When Zr(OiPr)4 adsorbed on α-cristobalite SiO2(101) with 4.9 single silanols per nm² (coverage 0.61 per nm², intact) is calculated with r2SCAN+rVV10 (remark: this method missed its lab check; counts from the monomer, though the vapour can be largely dimers; at best metastable, as a reacted form is lower in r2SCAN+rVV10), the adsorption energy (negative if bound) is -1.68 eV.